First-principles data

Task: estimate the r²SCAN result for BaCu4S3 (Cmcm).
Answer: density 5.59 g/cm³, energy above competing phases 14 meV/atom and cohesive energy 4.09 eV/atom

Task: estimate the r²SCAN result for PdP4 (C2/m).
Answer: density 4.50 g/cm³, energy above competing phases 113 meV/atom, cohesive energy 3.71 eV/atom and states at Fermi level 0.27 per eV per atom

Q: What does r²SCAN give for Cs3Pb2F7 (Cmc2_1)?
A: The density is 5.55 g/cm³, the energy above competing phases is 3 meV/atom and the cohesive energy is 3.88 eV/atom.

Q: What does r²SCAN+rVV10 give for CdI2-type SnSe2?
A: The density is 5.82 g/cm³, the energy above competing phases is -67 meV/atom and the cohesive energy is 3.40 eV/atom.
Experiment gives SnSe2 (P-3m1) a density of 6.01 g/cm³ (trigonal) and a cohesive energy of 3.03 eV per atom (heats of formation).

Task: estimate the r²SCAN+rVV10 result for SnH2B2O5 (Cm).
Answer: density 3.95 g/cm³ and cohesive energy 5.39 eV/atom

Task: estimate the r²SCAN result for La3MgSb2 (P-4m2).
Answer: density 5.93 g/cm³, cohesive energy 4.06 eV/atom and states at Fermi level 0.652 per eV per atom

Task: estimate the r²SCAN result for Li2HfWO6 (R3).
Answer: density 7.38 g/cm³, energy above competing phases 41 meV/atom and cohesive energy 6.25 eV/atom

Q: What does r²SCAN give for BiHgSn2F4 (P-1) (no spin)?
A: The density is 6.82 g/cm³ and the cohesive energy is 3.33 eV/atom.

Q: What does r²SCAN+D4 give for N3Cl (Cmc2_1)?
A: The density is 1.71 g/cm³ and the energy above competing phases is 804 meV/atom.

Task: estimate the r²SCAN+rVV10 result for AgBiHgI6 (C2).
Answer: density 6.34 g/cm³, energy above competing phases 13 meV/atom and cohesive energy 2.07 eV/atom

Q: What does r²SCAN+U give for HgCo2O4 (Fd-3m)?
A: The density is 8.50 g/cm³ and the energy above competing phases is 54 meV/atom.

Q: What does r²SCAN+rVV10 give for K2GaSb2 (Pnma)?
A: The density is 3.70 g/cm³, the energy above competing phases is -20 meV/atom and the cohesive energy is 2.62 eV/atom.
As measured, K2GaSb2 (orthorhombic) has a density of 3.64 g/cm³ (X-ray density).